Calculated properties

| Formula | Space group | System | Functional | Substitution energy [eV] |
|---|---|---|---|---|
| AuCuSn2 | P-1 | Sb substituting for Sn (site 3 of 3), 1 in 12 | HSE06 hybrid DFT | 0.14 |